Simulation summary

| formula | space group | functional | result | experiment |
|---|---|---|---|---|
| Sm2Hg2W3O12(SeO4) | P1 | r2SCAN+rVV10 | mass per unit volume 7.04 g/cm^3; decomposition energy (negative if stable) 56 meV per atom | - |
| MgSi$_{2}$As$_{2}$Br$_{2}$ | R$\bar{3}$m, No. 166 | r2SCAN+rVV10 | mass per unit volume 3.79 g/cm^3; decomposition energy (negative if stable) 19 meV per atom; crystal binding energy relative to isolated atoms 3.71 eV/atom | - |
| NbMoGa$_{6}$ | P4/mmm, No. 123 | DFT-PBEsol | mass per unit volume 8.34 g/cm^3; D(E$_{F}$) 0.46 per eV per atom | - |
| Sr$_{2}$MgSnO$_{6}$ | Fm$\bar{3}$m, No. 225 | DFT-r2SCAN | mass per unit volume 5.22 g/cm^3; decomposition energy (negative if stable) 197 meV per atom; crystal binding energy relative to isolated atoms 4.83 eV/atom; D(E$_{F}$) 0.44 per eV per atom | - |
| Ta$_{2}$Mo$_{4}$C$_{3}$N$_{3}$ | P$\bar{6}$2m, No. 189 | DFT-r2SCAN | mass per unit volume 10.90 g/cm^3; decomposition energy (negative if stable) 44 meV per atom; crystal binding energy relative to isolated atoms 6.91 eV/atom; D(E$_{F}$) 0.16 per eV per atom | - |
| SrHf(BO3)2 | R-3 | DFT-r2SCAN | mass per unit volume 5.26 g/cm^3; decomposition energy (negative if stable) -18 meV per atom; crystal binding energy relative to isolated atoms 6.95 eV/atom | - |
| FeCoSi$_{4}$ | Cmce, No. 64 | DFT-r2SCAN | mass per unit volume 5.03 g/cm^3; decomposition energy (negative if stable) 63 meV per atom; crystal binding energy relative to isolated atoms 4.96 eV/atom; D(E$_{F}$) 0.21 per eV per atom | - |
| Li$_{5}$Ag$_{4}$Sb$_{3}$ | P3m1, No. 156 | DFT-r2SCAN | mass per unit volume 6.22 g/cm^3; decomposition energy (negative if stable) 22 meV per atom; crystal binding energy relative to isolated atoms 2.65 eV/atom; D(E$_{F}$) 0.02 per eV per atom | - |
| Be$_{4}$BN$_{2}$ | P$\bar{3}$m1, No. 164 | DFT-r2SCAN | mass per unit volume 2.56 g/cm^3; decomposition energy (negative if stable) 221 meV per atom; crystal binding energy relative to isolated atoms 5.10 eV/atom; D(E$_{F}$) 0.07 per eV per atom | - |
| RhBi$_{3}$ | Pnma, No. 62 | r2SCAN+rVV10 | mass per unit volume 11.25 g/cm^3; decomposition energy (negative if stable) 41 meV per atom; crystal binding energy relative to isolated atoms 3.50 eV/atom; D(E$_{F}$) 0.53 per eV per atom | density = 11.34 g/cm³ (powder, 293 K, annealed at 250 C, immersion in CCl4) |
| ScWB$_{4}$ | Cmmm, No. 65 | DFT-r2SCAN | mass per unit volume 7.61 g/cm^3; decomposition energy (negative if stable) 126 meV per atom; crystal binding energy relative to isolated atoms 6.72 eV/atom; D(E$_{F}$) 0.07 per eV per atom | - |
| Ti6OsTe2 | P-62m | r2SCAN+rVV10 | mass per unit volume 7.60 g/cm^3; decomposition energy (negative if stable) 109 meV per atom; crystal binding energy relative to isolated atoms 5.24 eV/atom; D(E$_{F}$) 0.85 per eV per atom | - |